Calculated properties

ordered Zr3.5Ti0.5CN (space group Imm2, No. 44); PBEsol; DOS within ~0.4 eV of E_F 0.627 states/eV per atom; arithmetic mean of the Voigt and Reuss shear moduli 94.44 GPa; E_VRH 240.5 GPa; highest Γ-point phonon frequency of the simulation cell 604.0 cm^-1; E_mix (ref. Zr4CN and Ti4CN, both Cmmm) 26.24 meV per atom; Poisson's ratio (Voigt–Reuss–Hill average) 0.273
Co2RuSi2 (space group I4/mmm), +2% biaxial strain in the (001) plane, other dimensions held; optB88-vdW; DOS within ~0.2 eV of E_F 1.228 states/eV per atom; spin polarization near the Fermi level -22.85 %; largest local spin magnetic moment μ_spin 0.421 μ_B
TlAgSe (space group Pnma, No. 62), under biaxial strain of -2.4% in the (010) plane, other dimensions fixed; HSE06; avg. NN distance r_NN 2.834 Å; minimum first-shell distance around Ag 2.642 Å; longest Ag bond length in the first coordination shell 2.908 Å
SbAsTe2Se (space group Cm, No. 8); r2SCAN+D3(BJ); ΔE_f -0.1 eV atom⁻¹
Ge3Si5C8 (space group P3m1); PBEsol; C13 57.13 GPa; C33 512.4 GPa; C44 146.7 GPa; Poisson's ratio (Voigt–Reuss–Hill average) 0.176; Vickers hardness H_V from an empirical formula 25.93 GPa; polycrystalline longitudinal elastic wave velocity v_l 10.06 km s⁻¹
AuAl (space group Pm-3m); optB88-vdW; average volume per atom 17 Å3/atom
AuAg2 (space group I4/mmm, No. 139), biaxially strained by +1% in the (001) plane; EAM (force field); strain energy per atom 0.960 meV per atom; half-trace of the in-plane stress tensor (compression negative) 0.880 GPa
TiNi4Al5 (space group P4/mmm), on the lattice of CoNi4Al5; r2SCAN; intrinsic resistivity at 300 K 11 μΩ·cm
Cu5La (space group F-43m, No. 216); PET-OMat-S (machine-learned potential); average volume per atom 16 Å3/atom
ZrTi3Si4 (space group Cm), +2% uniaxial strain along [100], other dimensions held; HSE06; computed E_gap 0.0 eV
In3Cd2NaBa6 (space group Immm, No. 71); PET-OMAD-S (machine-learned potential) (remark: without LO-TO splitting); maximum zone-center phonon frequency (no LO-TO splitting) 120 cm^-1
SrSnP (space group P21/m); PBEsol+D3(BJ) (remark: doubtful); DOS within ~0.4 eV of E_F 0.388 states/eV per atom
ordered RbLaS0.5Se1.5 (space group P3m1, No. 156); HSE06; average electron effective mass 0.62 m₀
GaNaO2 (space group R3m, No. 160); HSE06; computed E_g^dir 4.966 eV
BiSeBr (space group P63mc, No. 186); r2SCAN+D3(BJ)+SOC; average volume per atom 32 Å3/atom
HfSi5C6 (space group R3), +1.5% biaxial strain in the (0001) plane; rMS-RPBEl; computed E_gap 1.5 eV